DFT results

bare, unpassivated (110) RuAl, surface Ru atom (bonded to 6 Al and 4 Ru, and to Cl of the adsorbate; level with the adsorbate-free surface's top heavy atom; one of 4 alike) beside reacted PCl3 (split into P (on Al and Ru) and 3 × Cl (on Al and Ru)), adsorbate coverage of 1.00 per nm² by r2SCAN ΔSCF on r2SCAN+rVV10 geometries (remark: its lab check passed, but had no case like this; its calibration, in a metal, may not carry over; other products may be lower) => Ru 3d5/2 core-electron binding energy (CEBE) from E_F on a scale anchored to one measured line 278.66 eV
bare Ru(0001), surface Ru atom (bonded to 9 Ru, and to Si of the adsorbate; level with the adsorbate-free surface's top heavy atom) beside the adsorbed product of the step SiH3(NiPr2) → SiH3* + NiPr2*, coverage 0.99 per nm² by r2SCAN ΔSCF on r2SCAN+rVV10 geometries (remark: its lab check passed, but had no case like this; the product may have lower forms) => Ru 3d5/2 core-electron binding energy (CEBE) from E_F on a scale anchored to one measured line 279.61 eV, Ru 3d5/2 chemical shift referenced to the substrate's own Ru 3d5/2 line -0.39 eV, initial-state contribution to the Ru 3d5/2 core-level shift relative to the substrate peak -0.39 eV, relaxation contribution to the Ru 3d5/2 chemical shift with respect to the substrate peak 0.00 eV